Calculated properties

At the RPBE on r2SCAN geometries level, vanadium on a molybdenum site at a coherent twin boundary (CTB) on (112) in cubic Mo (molybdenum) in Im-3m (remark: not checked against measurements) shows a ΔE_seg (site adjacent to the fault plane, nearest position, negative = segregation favored) of 0.133 eV and a minimum segregation energy among sites near the fault, negative if attractive of 0.080 eV. At the HSE06-D3(BJ)//r2SCAN+rVV10 level, the reaction Hf* + CH3OH(g) → Hf(OCH3)* + H* (on O) at a top Hf atom (originally bonded to 5 O) on bare a-HfO2 (1.19 nm² cell) (remark: not checked against measurements; one patch of a glass that a learned potential made) shows a reaction energy of ligand uptake of -2.42 eV.